Simulation summary

* monoclinic SrSnN2O8 [C2/m, No. 12]: DFT-PBEsol (remark: doubtful) orientationally averaged effective hole mass (harmonic average) 2.311 mₑ
* monoclinic LiAgAl2Te2Se2 [C2, No. 5]: BEEF-vdW (remark: doubtful) orientationally averaged effective hole mass (harmonic average) 0.834 mₑ
* Zn5S4Se [R3m]: DFT (LDA) orientationally averaged effective hole mass (harmonic average) 0.360 mₑ
* tetragonal Al2CTe [I-42d, No. 122]: rMS-RPBEl orientationally averaged effective hole mass (harmonic average) 0.426 mₑ
* tetragonal Ga4SnSb2Te [I-42m, No. 121]: DFT-r2SCAN orientationally averaged effective hole mass (harmonic average) 0.073 mₑ
* Zn3AsBr2Cl [Pm]: DFT (LDA) orientationally averaged effective hole mass (harmonic average) 0.266 mₑ
* BaMgPt2O6 [Amm2]: TASK (remark: doubtful) orientationally averaged effective hole mass (harmonic average) 2.084 mₑ
* monoclinic Rb2Pb2STe2 [C2/m, No. 12]: DFT-PBEsol orientationally averaged effective hole mass (harmonic average) 0.480 mₑ, arithmetic mean of the Voigt and Reuss shear moduli 4.82 GPa, polycrystalline Young's modulus (Hill) 13.13 GPa, highest Γ-point phonon frequency of the simulation cell 206.9 cm^-1, Poisson's ratio ν_H in the Hill approximation 0.362, longitudinal sound velocity v_l (polycrystalline) 2.081 km/s
* trigonal Cd3Sn3Se5Te [P3m1, No. 156]: DFT-PBEsol orientationally averaged effective hole mass (harmonic average) 0.556 mₑ
* hexagonal Zn3STe2 [P6_3mc, No. 186]: mTASK orientationally averaged effective hole mass (harmonic average) 0.333 mₑ
* orthorhombic TiSnS4 [P222_1, No. 17]: DFT-PBEsol orientationally averaged effective hole mass (harmonic average) 1.583 mₑ, arithmetic mean of the Voigt and Reuss shear moduli 8.77 GPa, polycrystalline Young's modulus (Hill) 21.71 GPa, Poisson's ratio ν_H in the Hill approximation 0.237, longitudinal sound velocity v_l (polycrystalline) 2.823 km/s
* trigonal BaPtSeO6 [P312, No. 149]: DFT-PBEsol orientationally averaged effective hole mass (harmonic average) 3.942 mₑ, arithmetic mean of the Voigt and Reuss shear moduli 43.66 GPa, polycrystalline Young's modulus (Hill) 115.6 GPa, c11 215.1 GPa, c12 114.5 GPa
* AlVO4 [Cmcm]: DFT (LDA) orientationally averaged effective hole mass (harmonic average) 1.825 mₑ, arithmetic mean of the Voigt and Reuss shear moduli 72.57 GPa, polycrystalline Young's modulus (Hill) 181.3 GPa, Poisson's ratio ν_H in the Hill approximation 0.249, longitudinal sound velocity v_l (polycrystalline) 7.613 km/s
* monoclinic LaCuSnS3 [P2_1/m, No. 11]: DFT-r2SCAN (remark: doubtful: it relaxed to a cell whose proportions differ from the given one's by over 8%) orientationally averaged effective hole mass (harmonic average) 0.785 mₑ
* rhombohedral BAlN2 [R3m, No. 160]: DFT (LDA) orientationally averaged effective hole mass (harmonic average) 0.896 mₑ
* tetragonal K3NaSe2 [P-4m2, No. 115]: MGGAC (remark: doubtful) orientationally averaged effective hole mass (harmonic average) 3.596 mₑ
* monoclinic Ba4P2FBr [P2/m, No. 10]: rev-vdW-DF2 (remark: doubtful) orientationally averaged effective hole mass (harmonic average) 1.965 mₑ
* trigonal NaPtO6I [P312, No. 149]: DFT-PBEsol orientationally averaged effective hole mass (harmonic average) 2.936 mₑ, arithmetic mean of the Voigt and Reuss shear moduli 32.22 GPa, polycrystalline Young's modulus (Hill) 82.37 GPa, c11 209.6 GPa, c12 99.96 GPa
* monoclinic Rb2InScS4 [P2/m, No. 10]: r2SCAN+D3(BJ)-ATM (remark: doubtful) orientationally averaged effective hole mass (harmonic average) 0.823 mₑ
* tetragonal KLiO [P4/nmm, No. 129]: DFT-PBEsol (remark: doubtful) orientationally averaged effective hole mass (harmonic average) 1.970 mₑ
* orthorhombic Al4P3As [Amm2, No. 38]: DFT-r2SCAN orientationally averaged effective hole mass (harmonic average) 0.357 mₑ
* rhombohedral LiAgTeBr6 [R3, No. 146]: DFT (LDA) (remark: doubtful) orientationally averaged effective hole mass (harmonic average) 1.521 mₑ
* NaLaAuSb [F-43m]: MGGAC orientationally averaged effective hole mass (harmonic average) 0.376 mₑ
* monoclinic Bi2TlO4F [C2/m, No. 12]: DFT-r2SCAN (remark: doubtful) orientationally averaged effective hole mass (harmonic average) 2.020 mₑ